Calculated properties

* Cu7Ni (space group Fm-3m), neutral Cu vacancy (next to 12 Cu), 32-atom cell, Ni-rich: MACE-MPA-0 (machine-learned potential) defect formation energy 1.02 eV